With r2SCAN, we obtain for trigonal RbGaMo2O8 (space group No. 164) a magnetization M of 0.00 μB per atom. With r²SCAN+rVV10, we obtain for CsSiN2H (space group Cm) a magnetization M of 0.00 μB per atom. Calculations on orthorhombic Ca7Ag4Si4 (space group No. 71) with r2SCAN yield a magnetization M of 0.00 μB per atom. With r²SCAN+rVV10, we obtain for cubic Cs3RbH4 (space group No. 229) a magnetization M of 0.00 μB per atom.